Computed values

At the PW6B95-D3(BJ)//ωB97X-D3(BJ) level, the reactant complex of the gas-phase abstraction TiCpCl3 + H → TiCpCl2 + HCl (spin doublet) (remark: not checked against measurements) shows an enthalpy change from the free reactants at 298 K of 0.3 kJ/mol. At the r2SCAN level, cubic SiC (3C, F-43m) doped with 4.5×10²⁰ cm⁻³ P (0.926% of the C sites) (neutral dopants on a regular lattice, r2SCAN cell of the dopant-free crystal, SOC off) (remark: not checked against measurements) shows an energy shift on doping of the lowest component of the split conduction band minimum of -0.103 eV, a spectral weight of the lowest level formed by splitting of the conduction band edge E$_c$ of 33 %, an energy shift on doping of the second-lowest component of the split conduction band minimum of -0.010 eV and a spectral weight of the second-lowest sublevel of the split CBM of 67 %. According to r²SCAN+rVV10//rev-vdW-DF2, SiN/RhAl(110) with mixed Al/Rh termination (remark: the same calculation in rev-vdW-DF2 missed its lab check) has a formation energy (gas-phase references: NH$_3$, SiH$_4$, H$_2$) of 0.07 eV. At the PBEsol level, Ni$_{12}$P$_5$ (I4/m) (structure optimized with r2SCAN) shows a specific Sharvin conductance, (001) plane of 0.566 ×10¹⁵ S/m², a specific Sharvin conductance, (100) plane of 0.429 ×10¹⁵ S/m², a specific Sharvin conductance, (110) plane of 0.406 ×10¹⁵ S/m², a specific Sharvin conductance, (101) plane of 0.556 ×10¹⁵ S/m² and a specific Sharvin conductance, (111) plane of 0.542 ×10¹⁵ S/m². According to r²SCAN + T-matrix, the Sb$_\text{P}$ defect in B3 AlP (charge-neutral) (remark: not checked against measurements) has a phonon frequency at the scattering resonance of 2.6 THz. According to r²SCAN on HSE06 geometries, interstitial H next to interstitial H in MgO (Fm-3m) (charge +1, spin 1/2, about D2h symmetry, nucleus: Mg with 6 O at 2.06 to 2.14 Å and 1 H at 2.31 Å, 2.14 Å from the atom with the most spin, mean of 4 alike) (remark: this charge is never the stable one) has a ²⁵Mg quadrupolar coupling constant C$_Q$ of 1.66 MHz and an integrated spin magnetization in the atom's Voronoi volume of -0.002 electrons. According to r2SCAN, a Zn atom (bonded to 4 O; 3.47 Å from the defect) at an O vacancy (charge +2; the missing O was bonded to 2 In and 2 Zn; nearest metals In at 1.6 Å, Zn at 2.8 Å, In at 2.8 Å, Zn at 3.2 Å and Zn at 3.2 Å) in a-InZnO (In:Zn = 1:3) (remark: not checked against measurements; a learned potential made the glass; includes a lasting rearrangement of the glass; without the cell's charged background, about 0.2 eV higher per unit of positive charge; with the core hole its sign may differ) has a Zn 1s XPS binding energy shift (initial-state approximation) referenced to the mean of all Zn sites in the defect-free film of -0.30 eV and a ΔE$_B$(Zn 1s, initial state) with respect to the same site in the defect-free cell of -0.23 eV. According to ωB97M-V//ωB97X-D3(BJ), the gas-phase dissociative ionization e⁻ + TiCl(OH)3 → TiCl(OH)2⁺ + OH + 2 e⁻ (remark: not checked against measurements) has a minimum energy thermochemically required for the reaction at 0 K of 12.37 eV. According to vdW-DF2, NiCp2 adsorbed on bare Cu(111) (coverage 1.14 × 10¹⁴ cm⁻², molecular state) (remark: the same calculation in r2SCAN+rVV10 missed its lab check) has an energy of adsorption, negative when adsorption is favorable of -0.57 eV. According to r²SCAN+rVV10, an inhibitor layer of N,N-dimethylaniline (bound by PhNMe2 → C8H10N* + ½ H2) on pristine Mo(110) (1.54 nm² supercell) (remark: this method missed its lab check on layers' densities and losses) has a θ$_{sat}$, until sites run out or further molecules gain over 2.0 eV less than the first of 2.0 molecules per nm². At the r2SCAN level, an In atom (neighbours O at 2.11, 2.11, 2.17, 2.17 and 2.24 Å; nearest metal In at 3.09 Å; 2.2 Å from the defect) at an O vacancy (charge +1; the missing O was bonded to 4 In; nearest metals In at 2.0 Å, In at 2.2 Å, In at 2.3 Å, In at 3.0 Å and Ga at 3.2 Å) in a-InGaO (In:Ga = 3:1) (remark: a learned potential made the glass; it may ionize in a larger cell; this form is never the stable one in HSE06) shows a s-projected atomic spin population (PAW sphere) of 0.013 electrons, an atomic p spin population (PAW sphere) of 0.007 electrons and a d-projected spin population within the atomic PAW sphere of 0.005 electrons. At the transition-state theory with Eckart tunneling on PBE0-D3(BJ)//ωB97X-D3(BJ) level, the silylation channel of the gas-phase WBr5 + SiH4 reaction leading to W(SiH3)Br4 + HBr (remark: not checked against measurements; a structure keeps a stray imaginary mode; strong spin-orbit coupling is left out) shows a log10 of the high-pressure-limit rate constant (cm³ molecule⁻¹ s⁻¹) at 100 °C of -24.7, a log10 of the high-pressure-limit rate constant (cm³ molecule⁻¹ s⁻¹) at 200 °C of -22.2, a log10 of the high-pressure-limit rate constant (cm³ molecule⁻¹ s⁻¹) at 300 °C of -20.5 and a log10 of the high-pressure-limit rate constant (cm³ molecule⁻¹ s⁻¹) at 400 °C of -19.3. At the r²SCAN-D4//ωB97X-D3(BJ) level, the gas-phase oxidative addition Ru(Me-amd)2(CO) + NH3 → RuH(Me-amd)2(NH2)(CO) (Me-amd: N,N'-dimethylacetamidinate) (remark: the same calculation in ωB97M-V missed its lab check on transition metals' reaction enthalpies; a species has a lower, rearranged form) shows a Δ$_r$H(298 K) of 33.2 kJ/mol. According to r²SCAN+rVV10, vacancy-compensated Al-doped Hf$_{0.5}$Zr$_{0.5}$O$_2$ in the antipolar Pbca structure, 6.25% Al on cation sites, 1.56% V_O on O sites (-1% biaxial strain relative to the polar phase's (001) plane, lowest-energy orientation for this phase, one Hf$_{15}$Zr$_{15}$Al$_2$O$_{63}$ SQS cell) has a volume per cation site of 32.72 Å³ and a (σ$_{xx}$ + σ$_{yy}$)/2 with z along the plane normal, tensile positive of -2.5 GPa. According to PBE0-D3(BJ)//ωB97X-D3(BJ), the gas-phase dissociative electron attachment e⁻ + Hf(OiPr)4 → Hf(OiPr)3 + OiPr⁻ (remark: not checked against measurements) has a minimum energy thermochemically required for the reaction at 0 K of 3.38 eV. According to transition-state theory on HSE06-D3(BJ)//r²SCAN+rVV10, BCl3 adsorbed on Si(100)-(2×1), with one H on each dimer atom (1.18 nm² cell) (remark: not checked against measurements) has a log10 k$_{des}$ (k$_{des}$ in s⁻¹) for desorption of the intact molecule at 150 °C of 12.4 and a log10 k$_{des}$ (k$_{des}$ in s⁻¹) for desorption of the intact molecule at 250 °C of 13.0.